1. chalcopyrite zinc germanium phosphide, point defect Si_Zn, 1 out of 8: LDA (remark: doubtful: it includes the strain energy of another functional's geometry) substitution energy E_sub 1.62 eV